r2SCAN+rVV10//rev-vdW-DF2 predicts that CH$_3$CHI* on Ir(111) bearing 2.5 pre-adsorbed N,N′-dimethylacetamidinate (Me-amd) ligands per nm² (1.61 nm² cell, Me-amd: N,N'-dimethylacetamidinate) (remark: the same calculation in rev-vdW-DF2 missed its lab check on clean surfaces) has a formation energy (against CH4(g), HI(g) and H2(g)) of 0.52 eV.